First-principles data

isolated slab with 6 metal-atom layers built from bulk non-polar Pbcn HfO₂ in the (010) orientation, indexed on a 4.9 × 5.7 × 5.2 Å cell, with 2 H2O taken up on each face per 25 Å² cell | r2SCAN+rVV10 (remark: not checked against measurements; it may have no barrier to the lower form; sensitive to the arrangement of H; only metastable) | mean bond length of OH bound to 2 cations (at the face with the higher vacuum level) 2.13 Å | mean Bader charge of OH bound to 2 cations (at the face with the higher vacuum level) -0.70 e | mean bond length of H2O bound to 1 cation (at the face with the higher vacuum level) 2.26 Å | mean Bader charge of H2O bound to 1 cation (at the face with the higher vacuum level) 0.00 e